Computed values

Task: estimate the r2SCAN result for a Ga atom (bonded to 5 O; 2.88 Å from the defect) at an O vacancy holding two H (charge 0; as two H on metals; the missing O was bonded to 2 Ga and 2 Zn; nearest metals Zn at 1.8 Å, Ga at 2.0 Å, Ga at 2.1 Å, Zn at 2.3 Å and Ga at 3.3 Å) in a-GaZnO (Ga:Zn = 5:1) (remark: not checked against measurements; a learned potential made the glass; with the core hole its sign may differ).
Answer: Ga 1s binding energy shift without final-state effects, relative to the Ga average in the defect-free film 0.17 eV and change in the atom's initial-state Ga 1s binding energy on introducing the defect 0.07 eV

Q: What does r²SCAN with HSE06 band edges give for a substitutional As impurity at the Li site in trigonal lithium niobate (in the growth that favours it most, with chemical potentials relative to the elements of 0 eV for As and -2.73 eV for Li) (remark: not checked against measurements)?
A: The defect formation energy at the valence band maximum (q = +4) is -11.20 eV, the defect formation energy at the valence band maximum (q = +3) is -7.47 eV, the defect formation energy at the valence band maximum (q = +2) is -4.90 eV and the midgap formation energy is -1.14 eV.

Q: What does PBEsol ΔSCF on HSE06 geometries give for an O atom (bonded to 1 Si at 1.62 Å and 1 Zr at 2.06 Å with an angle of 120°; 2.5 Å from the defect's centre; 0.5 Å into the amorphous SiO2 from the interface) at an O vacancy (charge 0; 1.8 Å into the orthorhombic Hf0.5Zr0.5O2 from the interface) in a stack of orthorhombic Hf0.5Zr0.5O2(100) slab supported on non-crystalline SiO2 (remark: atoms' shifts narrowly missed their lab check; one small model of the interface; the alloy is an ordered stand-in; includes this model's interface dipole)?
A: The core-level O 1s binding-energy shift (relative to the mean line inside the orthorhombic Hf0.5Zr0.5O2 without the defect) is -0.46 eV, the initial-state part of the O 1s shift (relative to the mean line inside the orthorhombic Hf0.5Zr0.5O2 without the defect) is -0.90 eV and the final-state part of the O 1s CLS vs. the mean line in the interior of defect-free o-Hf0.5Zr0.5O2 is 0.44 eV.

Task: estimate the rev-vdW-DF2 result for the reaction P2* → 2 P* on Al-terminated θ-CuAl2(001) (remark: not checked against measurements; the surface itself rearranges).
Answer: reaction energy with each species adsorbed separately -1.22 eV

Q: What does r2SCAN give for wurtzite-structure Ga0.75Sc0.25N with 8.33% of its cation sites occupied by Y (stress-free, one quasi-random Ga32Sc12Y4N48 cell) (remark: the same calculation in HSE06 missed its lab check)?
A: The theoretical E_gap (counting any defect levels) is 2.71 eV.

Task: estimate the LAK on r²SCAN geometries result for a Ga atom (bonded to 4 O; 3.52 Å from the defect) at interstitial H (charge -1; as H on metal; nearest metals In at 1.8 Å, In at 2.8 Å, Zn at 3.1 Å, Ga at 3.1 Å and Zn at 3.3 Å) in a-InGaZnO4 obtained at a quenching rate of 270 K ps⁻¹ (remark: such values missed their lab check; a learned potential made the glass; usually not the lowest form at this charge; the sign means little, as η is near 1).
Answer: ⁷¹Ga C_Q 15.6 MHz

Q: What does HSE06 give for CaZn2Ge2 (I4/mmm) (r2SCAN structure)?
A: The average carrier speed at the Fermi level is 8.37 ×10⁵ m/s.

Q: What does r2SCAN give for an O atom (bonded to 1 In and 2 Ga; 2.16 Å from the defect) at interstitial H (charge -1; as a hydroxyl; nearest metals Ga at 2.4 Å, In at 2.6 Å, In at 2.7 Å, In at 3.2 Å and In at 3.2 Å) in amorphous mixed oxide of indium, gallium and zinc in the atomic proportions 2:2:1 (remark: such values missed their lab check; a learned potential made the glass; metals trap two of the electrons, and in HSE06 such forms are almost never as stable as charge +1; includes a lasting rearrangement of the glass)?
A: The ¹⁷O quadrupole coupling constant (C_Q) is 4.42 MHz and the EFG asymmetry parameter η is 0.65.

Q: What does r²SCAN with HSE06 band edges give for interstitial B in α-AlF3 (R-3c) (remark: a lower state may be missing; an unsure finite-size correction)?
A: The ZPL energy for hole capture by the +2 charge state is 5.40 eV, the lattice reorganization energy λ (h⁺ capture, initial q = +2) is 5.09 eV, the mean energy of the phonons coupled to hole capture by a centre of charge +2 is 74 meV, the lower-bound Huang-Rhys factor for capture of a hole by the defect with charge +2 is 69.1 and the ΔE_b (classical, nonradiative hole capture, q = +2) is 0.00 eV.

Task: estimate the r²SCAN+rVV10 result for hydroxylated MgO(111), with 13.1 bridging OH per nm², after replacing 3.3 OH per nm² by Cl (0.92 nm² cell).
Answer: mean Bader charge of added Cl bonded to 3 Mg -0.88 e and mean Cl-Mg bond length for added Cl bonded to 3 Mg 2.524 Å

Q: What does PBE0-D3(BJ)//ωB97X-D3(BJ) give for the gas-phase dissociative electron attachment e⁻ + MoO2Cl(NEtMe) → MoOCl(NEtMe) + O⁻ (remark: not checked against measurements; a ground state's spin is unsure)?
A: The 0 K thermochemical threshold energy is 4.96 eV.

Task: estimate the B2GP-PLYP-D3(BJ)//ωB97X-D3(BJ) result for the gas-phase ion-pair formation e⁻ + TiF(NMe2) → Ti(NMe2)⁺ + F⁻ + e⁻ (remark: not checked against measurements; an electronic state is unsure).
Answer: 0 K thermochemical threshold energy 9.10 eV

Task: estimate the rev-vdW-DF2 on r²SCAN+rVV10 geometries result for one Cs atom on free-standing monolayer 1H-WS2 with one S vacancy in the upper face (remark: not checked against measurements).
Answer: crossing barrier from the upper face to the lower face, with the landed adatom as initial state 13.05 eV and penetration barrier from below, relative to the landing site 12.64 eV

Q: What does ωB97M-V//ωB97X-D3(BJ) give for the gas-phase dissociation InMe2(NH3)⁻ (in loosely held pieces) → InMe2⁻ + NH3 (remark: not checked against measurements)?
A: The fragmentation energy at 0 K is 0.18 eV.

Task: estimate the r²SCAN+rVV10 result for Ce-doped monoclinic ZrO2 (P21/c) with 12.5% of cation sites substituted (stress-free, one quasi-random Zr28Ce4O64 cell) (remark: not checked against measurements).
Answer: Hill bulk modulus, B_H 166 GPa and shear modulus (Voigt–Reuss–Hill average) 45 GPa

Q: What does B2GP-PLYP-D3(BJ)//ωB97X-D3(BJ) give for gaseous CBrI2 (name: bromodiiodomethyl radical)?
A: The adiabatic ionization energy is 7.46 eV.

Task: estimate the r2SCAN result for an In atom (with a share of the trapped electrons; neighbours O at 2.08, 2.12, 2.31 and 2.39 Å; nearest metal In at 2.80 Å; 1.97 Å from the defect) at an O vacancy (charge 0; the missing O was bonded to 4 In; nearest metals In at 1.8 Å, In at 2.0 Å, In at 2.6 Å, In at 3.0 Å and In at 3.7 Å) in amorphous In2O3 (remark: not checked against measurements; a learned potential made the glass; it may ionize in a larger cell; with the core hole its sign may differ).
Answer: In 1s binding energy shift without final-state effects, relative to the In average in the defect-free film 0.59 eV and change in the atom's initial-state In 1s binding energy on introducing the defect 0.32 eV

Q: What does transition-state theory on rev-vdW-DF2//r²SCAN+rVV10 (no better than guessing on published processes) give for the initial uptake of HfI4 after the inhibitor acetylacetone (enol) (100 Pa; a layer with a one-molecule gap in each cell wherever it stays) on Cu(111) (clean) vs. a-SiO2 (4.1 OH nm⁻²) (precursor at 10 Pa) (remark: this method missed its lab check on sticking probabilities; first steps on ideal surfaces, not a film's selectivity; one patch of a glass that a learned potential made; the reference surface relaxed to a lower form; the slab has a lower form; this approach missed its lab check on selectivity; uptake on Cu(111) may be too high)?
A: The log10 of the Cu(111)/SiO2 uptake rate ratio at 150 °C is 0.0, the log10 of the Cu(111)/SiO2 uptake rate ratio at 250 °C is 0.0 and the log10 of the Cu(111)/SiO2 uptake rate ratio at 350 °C is -0.8.

Task: estimate the ωB97M(2)//PBE0-D3(BJ) result for the gas-phase reaction HfMe4 + H2S → HfMe3(SH) + CH4 (remark: not checked against measurements; a structure keeps a stray imaginary mode).
Answer: ΔH(298 K) of reaction -142.5 kJ/mol

Task: estimate the rev-vdW-DF2 result for the bond scission of adsorbed CH3N(CH)CH2CN(CH3)CH3 that gives CH3N(C)CH2CN(CH3)CH3* and H* on nickel (111) (remark: this method missed its lab check).
Answer: energy barrier for the surface reaction from the adsorbed initial state 0.30 eV

Q: What does r2SCAN give for interstitial Ti in titanium trialuminide (#139) (D022 structure) (remark: this method missed its lab check on diffusion in compounds; its lowest form is Ti on Al's site plus Al interstitial; uses lower magnetic states in which it wasn't relaxed)?
A: The E_m in the basal plane is 1.93 eV, the activation energy for diffusion in the basal plane (formation + migration), stoichiometric crystal at 300 °C is 5.50 eV, the basal-plane migration barrier relative to the lowest metastable state on the path is 1.34 eV, the energy of the saddle point for in-plane (basal) diffusion above the unreconstructed defect configuration is 0.66 eV, the migration energy along the c axis is 2.06 eV and the Q∥c (formation plus migration), stoichiometric crystal at 300 °C is 5.63 eV.

Q: What does r2SCAN give for a substitutional Fe impurity at the Ni site in nickel monoaluminide (#221) (rich limits set by the pure elements or spontaneous vacancies, ignoring other compounds) (remark: not checked against measurements)?
A: The heat of solution of bulk iron at the Ni-rich limit is 0.90 eV and the heat of solution of bulk iron at the Al-rich limit is -0.16 eV.

Q: What does r2SCAN give for Zn segregant at the Σ11 (113)[1-10] STGB in fcc Ir (one solute atom per 0.86 nm²) (remark: only its sign was checked against measurements)?
A: The Rice-Wang embrittlement energy per solute atom, signed negative for embrittlers and positive for cohesion enhancers, solute at its lowest-energy site on either fracture surface is -1.00 eV and the change in work of separation per unit area (solute at its most stable site on either fracture surface) is -0.19 J/m^2.

Q: What does r²SCAN + T-matrix and Boltzmann transport give for a substitutional Ca impurity at the Si site in 3C-silicon carbide (charge +1, 3 unpaired electrons, no free-carrier scattering) (remark: this method missed its lab check on dopants that give free carriers; the defect's scattering is probably a little low; leaves out scattering by the defect's spin or reorientation; may not be converged in the phonon mesh; rough, as it's largely extrapolated to long waves)?
A: The κ_L at 300 K with 1 × 10²¹ defects/cm³ is 43.1 W/mK.

Q: What does r²SCAN+rVV10 on rescaled rev-vdW-DF2 geometries give for oxygen in-diffusion at Ru(0001) (1.7 O atoms/nm², from its most stable site on the surface to that up to 2.15 Å deep)?
A: The E_a (overall, without ZPE) is 4.14 eV.

Q: What does PBEsol on HSE06 geometries give for interstitial H (charge 0; spin moment 1 μB; 0.1 Å into the Si from the interface; nearest its centre are H at 0.0 Å, Si at 1.5 Å and Si at 2.3 Å) in a stack of model 2 of the SiO2/Si(001) interface (remark: atoms' shifts narrowly missed their lab check; one small model of the interface)?
A: The defect-induced initial-state Si 2p core-level shift for one atom 3.1 Å from the defect center is -0.01 eV, the defect-induced initial-state Si 2p core-level shift for one atom 3.2 Å from the defect center is 0.01 eV, the defect-induced initial-state O 1s core-level shift for one atom 3.2 Å from the defect center is 0.05 eV, the defect-induced Si 2p core-level binding energy shift (initial-state approximation, single atom at 3.5 Å from the defect centre, lower-valued of 2 groups there) is -0.18 eV, the defect-induced Si 2p core-level binding energy shift (initial-state approximation, single atom at 3.5 Å from the defect centre, higher-valued of 2 groups there) is 0.05 eV and the defect-induced initial-state O 1s core-level shift for one atom 3.5 Å from the defect center is 0.08 eV.

Q: What does LAK ΔSCF on r²SCAN geometries give for a Zn atom (neighbours O at 1.90, 2.01, 2.02 and 2.11 Å; nearest metal Zn at 2.79 Å) in amorphous In-Zn oxide (In:Zn = 1:5) (defect-free, quenched sample 1) (remark: not checked against measurements; a learned potential made the glass)?
A: The zinc 2p core-level binding energy minus its mean value in the film without defects is 0.27 eV.

Q: What does r2SCAN give for the Σ7 (21-30)[0001] symmetric tilt grain boundary in hcp Ti (remark: not checked against measurements; r2SCAN puts another bulk phase lower; a lower structure may exist; the work of separation may be too high; may not be converged; may depend on the cell's size; the boundary is a wide layer)?
A: The W_sep (work of separation) is 3.62 J/m^2.

Q: What does r²SCAN+rVV10 give for SiMe3(OH) adsorbed on bare Co(0001) (coverage 1.19 per nm², intact)?
A: The minimum O-Co distance between adsorbate O and surface Co is 2.12 Å, the largest change in silicon-oxygen bond length on adsorption is 0.040 Å and the largest change in silicon-carbon bond length on adsorption is -0.013 Å.

Task: estimate the LC-ωPBE-D3(BJ)/SMD//B3LYP-D4 result for the aqueous cleavage of the Si-H bond of Si(OSiH3)(SiH3)(OH)-H (a cluster model of silicon with oxygen) by HF2⁻ (3 further explicit waters, etchant at 1 mol/L, associative path) (remark: this method missed its lab check).
Answer: Gibbs energy of activation at 25 °C taken as the largest increase from the reactants or any preceding minimum 53.0 kJ/mol and log10(k_Eyring/s⁻¹) per bond at 25 °C with 1 mol/L etchant 3.5

Task: estimate the PBE0-D3(BJ)//ωB97X-D3(BJ) result for the gas-phase dissociation Mo(C2H4) → Mo + C2H4 (remark: not checked against measurements).
Answer: D_0 0.88 eV

Q: What does LAK on r²SCAN geometries give for an In atom (bonded to 6 O; 3.49 Å from the defect) at interstitial H (charge +1; as a hydroxyl; nearest metals Ga at 2.5 Å, Ga at 2.6 Å, Ga at 2.6 Å, In at 2.8 Å and In at 2.9 Å) in a-InGaO (In:Ga = 2:1) (remark: such values missed their lab check, which had only other elements; a learned potential made the glass)?
A: The nuclear quadrupole interaction constant C_Q(¹¹⁵In) is -155 MHz.